First-principles data

formula & space group & system & theory & result \\
\hline
Mo (molybdenum) & Im-3m & kink in a ledge lying along [-111] on the (211) surface plane, unreconstructed, from the vicinal (15 7 10) surface with kinks 8.1 Å apart and terraces 11.6 Å wide & DFT (PBEsol) & reduction in kink energy due to relaxation 154 meV; number of missing neighbors within 3.25 Å per kink, in excess of those of the straight step 1.33 \\
Ti (titanium) & P6_3/mmc & step kink (close-packed steps, A/B alternating) on the (0001) surface, unreconstructed, from the vicinal (-1 3 -2 18) surface with kinks 7.2 Å apart and terraces 9.0 Å wide, mean of the A and B steps & DFT (PBEsol) & reduction in kink energy due to relaxation 43 meV; number of missing neighbors within 3.41 Å per kink, in excess of those of the straight step 1 \\